Calculated properties

| Crystal | Symmetry | Theory | Quasiparticle mass renormalisation m*/m_DFT within the Gutzwiller approximation (GA) | Sommerfeld constant per mole of formula units from the Gutzwiller method [mJ/(mol K²)] | r.m.s. on-site magnetic moment per Cartesian component at the largest-moment site (Gutzwiller method) [Bohr magnetons] |
|---|---|---|---|---|---|
| VNi4As2 | P42/mnm | PBEsol+Gutzwiller | 1.06 | 7.2 | 1.39 |
| hexagonal Co3YZn2 | P6/mmm | PBEsol+Gutzwiller | 1.28 | 25.2 | 1.38 |